{"formula": "Hf4IrAs", "sg": "P4/mcc", "case": "(101) surface, 4.2 Å film", "xc": "PBEsol", "vacuum work function [eV]": 3.92}
{"formula": "Rh3Pt(100) surface", "sg": "I4/mmm, No. 139", "case": "9.5 Å thick film", "xc": "HISS", "vacuum work function [eV]": 5.45}
{"formula": "FeRhS4(001) surface", "sg": "P2_1/c, No. 14", "case": "11.0 Å thick film", "xc": "PBEsol", "vacuum work function [eV]": 4.92}
{"formula": "VMo2", "sg": "P21/m", "case": "(010) surface, 10.9 Å film", "xc": "r2SCAN", "vacuum work function [eV]": 4.59}
{"formula": "Zr4TiC5(110) surface", "sg": "I4/mmm, No. 139", "case": "4.6 Å thick film", "xc": "HISS", "vacuum work function [eV]": 3.24}
{"formula": "TaPdZn2(110) surface", "sg": "P4/mmm, No. 123", "case": "4.1 Å thick film", "xc": "r2SCAN+SOC", "remark": "doubtful: the k-mesh, or the interpolation on it, may be too coarse", "vacuum work function [eV]": 4.34}
{"formula": "Ag5Al2(110) surface", "sg": "I4/mmm, No. 139", "case": "6.5 Å thick film", "xc": "r2SCAN", "vacuum work function [eV]": 4.31}
{"formula": "TiNbCN(110) surface", "sg": "I4_1md, No. 109", "case": "6.1 Å thick film", "xc": "r2SCAN", "vacuum work function [eV]": 3.63}
{"formula": "PdAuSnSb", "case": "(11-20) film, about 8 Å thick, with In for the outermost Sn", "xc": "PBEsol", "vacuum work function [eV]": 4.51}
{"formula": "CaYS2", "case": "(110) film, about 11 Å thick ({100} on the underlying cubic axes)", "xc": "HSE06", "remark": "doubtful", "vacuum work function [eV]": 1.87}
{"formula": "Rh2Zn", "sg": "I4/mmm", "case": "(001) surface, 10.9 Å film", "xc": "v2-sregTM", "vacuum work function [eV]": 5.17}
{"formula": "K2NbCl6(0001) surface", "sg": "P-3m1, No. 164", "case": "11.3 Å thick film", "xc": "OFR2", "vacuum work function [eV]": 3.91}
{"formula": "Rh4Al(110) surface", "sg": "I4/m, No. 87", "case": "12.6 Å thick film", "xc": "r2SCAN", "vacuum work function [eV]": 4.72}
{"formula": "BaSr4Ca(110) surface", "sg": "P4/mmm, No. 123", "case": "13.3 Å thick film", "xc": "rev-vdW-DF2", "remark": "doubtful: the cells may differ in a second way, such as a distortion that only some of them made, so their differences needn't come from the stated change", "vacuum work function [eV]": 2.63}
{"formula": "Ta2Nb", "sg": "P-3m1", "case": "(10-10) surface, 12.0 Å film", "xc": "r2SCAN", "vacuum work function [eV]": 3.84}
{"formula": "LaIn3Bi2", "sg": "C2/c", "case": "(001) surface, 4.6 Å film", "xc": "PBEsol", "vacuum work function [eV]": 4.16}
{"formula": "Ti2Rh3", "case": "(001)-oriented film, ca. 8 Å thick, outermost rhodium exchanged for nickel", "xc": "MS0", "vacuum work function [eV]": 4.95}
{"formula": "Ru2Co(11-20) surface", "sg": "P-6m2, No. 187", "case": "7.9 Å thick film", "xc": "r2SCAN", "vacuum work function [eV]": 4.28}
{"formula": "Ti3Rh2Pt2(001) surface", "sg": "C2/m, No. 12", "case": "18.8 Å thick film", "xc": "BLYP", "vacuum work function [eV]": 4.12}
{"formula": "BiO2", "sg": "C2/c", "case": "(001) surface, 11.9 Å film", "xc": "PBEsol+D3(BJ)", "vacuum work function [eV]": 6.29}
{"formula": "Fe8Al3(10-11) surface", "sg": "R-3m, No. 166", "case": "3.4 Å thick film", "xc": "PBEsol", "vacuum work function [eV]": 4.15}
{"formula": "MnP-type FeAs", "sg": "Pnma", "case": "(001) surface, 5.9 Å film", "xc": "r2SCAN", "remark": "not the ground state; doubtful", "vacuum work function [eV]": 5.05}
{"formula": "ScHf4Rh5(110) surface", "sg": "P4/mmm, No. 123", "case": "4.6 Å thick film", "xc": "PBEsol", "vacuum work function [eV]": 3.92}
{"formula": "Nb6NiCu(100) surface", "sg": "I4/mmm, No. 139", "case": "6.9 Å thick film", "xc": "HISS", "vacuum work function [eV]": 4.47}
{"formula": "CaSn2Se3(010) surface", "sg": "C2/m, No. 12", "case": "6.3 Å thick film", "xc": "LDA", "vacuum work function [eV]": 4.99}
{"formula": "TaPt2(001) surface", "sg": "I4/mmm, No. 139", "case": "16.8 Å thick film", "xc": "r2SCAN", "vacuum work function [eV]": 5.38}
{"formula": "Mg5Zn(11-20) surface", "sg": "P-6m2, No. 187", "case": "6.3 Å thick film", "xc": "HSE06", "vacuum work function [eV]": 3.33}
{"formula": "Mg4Rh3Cu", "sg": "I4/mmm", "case": "(100) surface, 10.9 Å film", "xc": "r2SCAN", "vacuum work function [eV]": 4.17}
{"formula": "Rh5Sn", "sg": "Cmmm", "case": "(010) surface, 5.8 Å film", "xc": "HSE06", "vacuum work function [eV]": 4.67}
{"formula": "orthorhombic PdGe(110) surface", "case": "9.1 Å thick film", "xc": "SOGGA", "vacuum work function [eV]": 4.42}
{"formula": "Ni4Zn(101) surface", "sg": "I4/m, No. 87", "case": "8.9 Å thick film", "xc": "PBEsol", "vacuum work function [eV]": 4.55}
{"formula": "Sr2Ti2AsSbOF2(100) surface", "sg": "I4mm, No. 107", "case": "6.1 Å thick film", "xc": "PBEsol", "vacuum work function [eV]": 3.10}